At the r2SCAN+rVV10 level, ordered Cs0.5K0.5AuTe (P-3m1) shows a Te 5s PDOS per atom integrated over occupied states of 1.8, a DOS-weighted average of E − EF over occupied Te 5s states of -11.82 eV, a Te 5p PDOS per atom integrated over occupied states of 4.8 and a DOS-weighted average of E − EF over occupied Te 5p states of -3.11 eV.
At the r2SCAN+rVV10 level, CdPb2O2IBr (Cm) shows an O 2p PDOS per atom integrated over occupied states of 5.0, a DOS-weighted average of E − E_VBM over occupied O 2p states of -2.49 eV, an I 5p PDOS per atom integrated over occupied states of 5.4, a DOS-weighted average of E − E_VBM over occupied I 5p states of -1.78 eV, a Br 4p PDOS per atom integrated over occupied states of 5.6 and a DOS-weighted average of E − E_VBM over occupied Br 4p states of -2.30 eV.
At the r²SCAN level, intermetallic Zn4InSn (F-43m) shows a Zn 3d PDOS per atom integrated over occupied states of 10, a DOS-weighted average of E − EF over occupied Zn 3d states of -7.94 eV, an In 5s PDOS per atom integrated over occupied states of 1.6, a DOS-weighted average of E − EF over occupied In 5s states of -5.07 eV, an In 5p PDOS per atom integrated over occupied states of 2.6 and a DOS-weighted average of E − EF over occupied In 5p states of -4.16 eV.
At the r²SCAN level, Al6Cd4PoO12 (I-43m) shows an O 2p PDOS per atom integrated over occupied states of 5.3 and a DOS-weighted average of E − E_VBM over occupied O 2p states of -2.45 eV.
At the r2SCAN+rVV10 level, C13H9ClF5N (Pc) shows a C 2p PDOS per atom integrated over occupied states of 2.6, a DOS-weighted average of E − E_VBM over occupied C 2p states of -4.73 eV, a H 1s PDOS per atom integrated over occupied states of 0.6, a DOS-weighted average of E − E_VBM over occupied H 1s states of -5.28 eV, a N 2p PDOS per atom integrated over occupied states of 3.6 and a DOS-weighted average of E − E_VBM over occupied N 2p states of -7.09 eV.
At the r²SCAN level, Sr2CaAl2P4 (C2/m) shows an Al 3p PDOS per atom integrated over occupied states of 1.9, a P 3p PDOS per atom integrated over occupied states of 4.5 and a DOS-weighted average of E − E_VBM over occupied P 3p states of -2.47 eV.
According to r²SCAN, CsIn(HPO4)2 (P21/c) has a H 1s PDOS per atom integrated over occupied states of 0.4, a DOS-weighted average of E − E_VBM over occupied H 1s states of -7.37 eV, a P 3p PDOS per atom integrated over occupied states of 1.1, a DOS-weighted average of E − E_VBM over occupied P 3p states of -4.92 eV, an O 2p PDOS per atom integrated over occupied states of 5.0 and a DOS-weighted average of E − E_VBM over occupied O 2p states of -2.65 eV.
At the r²SCAN level, intermetallic TiVMnFe (F-43m) shows a Ti 3d PDOS per atom integrated over occupied states of 3.0, a DOS-weighted average of E − EF over occupied Ti 3d states of -1.90 eV, a V 3d PDOS per atom integrated over occupied states of 3.9, a DOS-weighted average of E − EF over occupied V 3d states of -2.13 eV, a Mn 3d PDOS per atom integrated over occupied states of 5.9 and a DOS-weighted average of E − EF over occupied Mn 3d states of -2.21 eV.
At the r2SCAN+rVV10 level, the thallium yttrium telluride Tl5YTe4 (C2/m) shows a Te 5p PDOS per atom integrated over occupied states of 4.5 and a DOS-weighted average of E − E_VBM over occupied Te 5p states of -2.03 eV.
At the r2SCAN+rVV10 level, Y4Ca2Sb3N2 (I4/mmm) shows a N 2p PDOS per atom integrated over occupied states of 4.3 and a DOS-weighted average of E − EF over occupied N 2p states of -3.14 eV.
According to r²SCAN, intermetallic Ti8PdAu3 (P4/mmm) has a Ti 3d PDOS per atom integrated over occupied states of 2.9, a DOS-weighted average of E − EF over occupied Ti 3d states of -1.47 eV, a Pd 4d PDOS per atom integrated over occupied states of 9.2, a DOS-weighted average of E − EF over occupied Pd 4d states of -4.08 eV, an Au 5d PDOS per atom integrated over occupied states of 9.6 and a DOS-weighted average of E − EF over occupied Au 5d states of -5.36 eV.
At the r²SCAN level, Sc6As3PS2 (C2/m) shows a Sc 3d PDOS per atom integrated over occupied states of 1.8, a DOS-weighted average of E − EF over occupied Sc 3d states of -3.33 eV, an As 4s PDOS per atom integrated over occupied states of 1.6, a DOS-weighted average of E − EF over occupied As 4s states of -11.43 eV, an As 4p PDOS per atom integrated over occupied states of 4.1 and a DOS-weighted average of E − EF over occupied As 4p states of -3.26 eV.